Calculations on Cs3PbCd2Cl9 (P-3m1) with r2SCAN+rVV10 yield a mean atoms-in-molecules (AIM) basin volume for Cs of 39.0 Å^3, a mean atoms-in-molecules (AIM) basin volume for Pb of 22.3 Å^3, a mean atoms-in-molecules (AIM) basin volume for Cd of 15.4 Å^3 and a mean atoms-in-molecules (AIM) basin volume for Cl of 32.0 Å^3.
With r²SCAN, we obtain for Fe3Pd2Pt2 (C2/m) a mean atoms-in-molecules (AIM) basin volume for Fe of 10.6 Å^3, a mean atoms-in-molecules (AIM) basin volume for Pd of 14.9 Å^3 and a mean atoms-in-molecules (AIM) basin volume for Pt of 18.4 Å^3.
Calculations on TlNp2F8 (C2/m) with r2SCAN+U yield a mean atoms-in-molecules (AIM) basin volume for Tl of 27.6 Å^3, a mean atoms-in-molecules (AIM) basin volume for Np of 16.6 Å^3 and a mean atoms-in-molecules (AIM) basin volume for F of 14.3 Å^3.
Calculations on SrMnFeAs2 (I-4m2) with r²SCAN yield a mean atoms-in-molecules (AIM) basin volume for Sr of 19.7 Å^3, a mean atoms-in-molecules (AIM) basin volume for Mn of 13.2 Å^3, a mean atoms-in-molecules (AIM) basin volume for Fe of 13.8 Å^3 and a mean atoms-in-molecules (AIM) basin volume for As of 28.6 Å^3.